Ti2Ta2C3 (space group C2/m) by r²SCAN -> mean net atomic charge of Ti from Bader analysis 1.48 e, mean net atomic charge of Ta from Bader analysis 1.59 e, mean net atomic charge of C from Bader analysis -2.05 e
VNpCsBr6 (space group No. 149) by r²SCAN+U -> mean net atomic charge of Cs from Bader analysis 0.89 e, mean net atomic charge of Np from Bader analysis 2.00 e, mean net atomic charge of V from Bader analysis 1.37 e, mean net atomic charge of Br from Bader analysis -0.71 e